{"compound": "LaI2", "space_group": "I4/mmm", "system": "sheet, 2 layers", "method": "PBE+D3(BJ)", "work function [eV]": 3.8}